Calculated properties

Crystal & Space group & Case & Theory & Remark & Result \\
\hline
delafossite CuAlO2 & R-3m & (11-20) surface, ending in CuAlO2 over CuAlO2, from the bulk band edges & r2SCAN & - & E_vac − E_VBM 4.65 eV \\
monoclinic HfO2 & P21/c & Mg_Hf-Al_Hf associate & r2SCAN & the host may rearrange around Al_Hf–Mg_Hf(-1) & (-1/-3) defect level above the top of the valence band 1.11 eV \\